Computed values

Ti2In5 on O-terminated diamond(001) was studied in r2SCAN, where its interface energy equals -3.42 J/m².
Ba₂PbO₄ (110) deposited on CdTe (110) was studied in r2SCAN+rVV10, where its work of separation equals 0.59 J/m², its shortest distance across equals 2.19 Å and its interface dipole equals -0.67 eV.
Within r2SCAN+rVV10 with HSE06 band edges, ZnSe (110)/CuInS₂ (110) is found to have a valence offset (film less substrate) of -0.36 eV.
Within r2SCAN+rVV10 with HSE06 band edges, the 2D heterostructure MoSeTe/WTeSe is found to have an electron barrier from the lower sheet into the upper of 0.448 eV.
P-4m2 CdZnTe2(112) [zincblende (110)] on I41/amd ZrSiO4(110) was studied in r2SCAN+rVV10 with HSE06 band edges, where its valence offset (film less substrate) equals 3.87 eV and its conduction offset (film less substrate) equals -1.09 eV.
Nb₃B₄ (101) deposited on rhombohedral InSe (0001) was studied in r2SCAN+rVV10, where its shortest distance across equals 2.13 Å and its interface dipole equals -1.06 eV.
interfacial nitrogen impurity on germanium lattice sites, NiGe(010) on Ge(001) (0.78 x 10^14 cm^-2) was studied in r2SCAN (remark: another sort of site lies lower; an idealized interface; this method failed its lab check), where its segregation energy (from the interior of Ge) equals -1.89 eV and its segregation energy (from the interior of NiGe) equals -1.96 eV.
Cu3Au(111) on YOF(0001) (rhombohedral oxyfluoride structure) was studied in r2SCAN+rVV10 with HSE06 band edges, where its electron barrier equals 3.75 eV.
Within r2SCAN+rVV10 with HSE06 band edges, Y₃GaO₆ (110) covered by ZrH₂ (101) (remark: this method failed a lab check: a barrier's change between two metals on one substrate) is found to have an electron barrier of 1.48 eV and a hole barrier of 3.95 eV.
the 2D heterostructure MoTe₂/WTeS was studied in r2SCAN+rVV10 with HSE06 band edges (remark: this method failed a lab check: barrier for holes), where its hole barrier from the lower sheet into the upper equals -0.868 eV.
Within r2SCAN+rVV10, Fm-3m Cu(111) on P-3m1 Pr2O2S(0001) is found to have a shortest distance across of 2.11 Å and an interface dipole of 1.63 eV.
Within r2SCAN+rVV10 with HSE06 band edges, Ca₃SnO (100)/SiO₂ (001) (I-42d) is found to have a valence offset (film less substrate) of 7.19 eV and a conduction offset (film less substrate) of -0.40 eV.
Within r2SCAN+rVV10, Pd₁₃Te₃ (100) deposited on cubic TaN (100) is found to have a work of separation of 2.44 J/m², a shortest distance across of 2.41 Å and a contact potential of 1.65 eV.
Hf (0001) deposited on Dy₂O₃ (110) was studied in r2SCAN+rVV10, where its shortest distance across equals 2.03 Å and its interface dipole equals 3.10 eV.
Within r2SCAN+rVV10 with HSE06 band edges, GeS (001)/Cs₂GeF₆ (110) is found to have a valence offset (film less substrate) of 5.27 eV and a conduction offset (film less substrate) of -1.84 eV.
ZnO (0001) contacted by HfSi was studied in r2SCAN, where its interface energy equals -2.08 J/m².